DFT results

| Compound | Space group | System | Method | Remark | Result |
|---|---|---|---|---|---|
| tetragonal Ba1 Hf2 O6 Sr1 | P4/mmm | - | PBE | - | CBM effective mass 0.47 m_e |
| tetragonal Hf1 Se8 Zr3 | P-4m2 | pressurized to 1 GPa | PBE0@PBE | doubtful: the step to a band edge, which was taken from another method's bands, may not hold here | calculated lowest direct bandgap 1.884 eV |
| PtCu | Pm-3m | - | r²SCAN | - | ΔH_f -0.13 eV/atom |
| monoclinic As1 Ga1 Ta1 | C2 | - | PBEsol | - | a 4.940 angstrom; unit-cell edge length b 8.608 angstrom; cell length c 6.757 angstrom; crystal density 11.29 g/cc; ⟨d_NN⟩ 2.615 angstrom; lattice angle β of the conventional cell 91.53 ° |
| tetragonal Co2 Ge2 Ni1 Pt1 Si2 | P4mm | - | MACE-MPA-0 (machine-learned potential) | doubtful | relative energy E_rel (reference: Pmm2 ordering) -0.001 meV/atom |
| Mo2RuCuAl8 | Pmm2 | -1% biaxial strain in the (001) plane | PET-OMAD-S (machine-learned potential) | - | strain energy 3.295 meV/atom; direction-averaged in-plane stress σ_ip (positive for tension) -3.080 GPa |
| SrNi2Ge2 | I4/mmm | at 6 GPa | PBE | - | average DOS within approximately ±0.2 eV of the Fermi level 0.653 states/eV per atom |
| Bi1 Sb1 Se2 Te1 | - | atomically thin sheet, uniaxial strain ε_xx = +4%, x ∥ shortest lattice vector | r²SCAN+D3(BJ) | - | IP 5.82 eV |
| KVTe2 | R3m | - | PBEsol | - | cell volume per atom 28.3 Å^3/atom |
| orthorhombic As2 Ge1 S4 | Pnma | - | PET-MAD-S 1.6 (machine-learned potential) | - | cell volume per atom 24.0 Å^3/atom |
| Sr2AlNbO6 | I4/m | - | AM05 | doubtful | directional harmonic mean hole mass ⟨1/m_h*⟩⁻¹ 1.189 m_e |
| hexagonal Ge3 Hf1 Sr1 Zn6 | P-6 | under biaxial strain of -0.8% in the (0001) plane | PBE | - | calculated VBM–CBM gap 0.00 eV |
| trigonal Ag1 Cl6 Cs2 Ga1 | P-3m1 | uniaxially strained by +2.4% along [0001], zero transverse strain | PBE | without LO-TO splitting | ω_max(Γ) 253 cm⁻¹ |
| tetragonal Cd1 S2 Zn1 | P-4m2 | under biaxial strain of +1.5% in the (001) plane | HSE06@PBE | - | calculated VBM–CBM gap 2.52 eV |
| tetragonal Al1 As3 Ga2 | I-4m2 | - | rSCAN | - | cell volume per atom 22.9 Å^3/atom |
| CuPt-ordered GaAlAs2 | - | uniaxial strain ∥ [1-100]: +3% | PET-OMat-S (machine-learned potential) | without LO-TO splitting | ω_max(Γ) 346 cm⁻¹ |